First-principles data

With HSE06//r²SCAN+rVV10, we obtain for a rearranged form of α-cristobalite SiO2(101) with NH2, after replacing 1.2 NH2 per nm² by Cl (1.63 nm² cell) (remark: the surface is metastable, as it has a lower form) a vacuum-level shift ΔE$_{vac}$ from the unmodified surface, with the slab-interior potential as reference of 0.67 eV.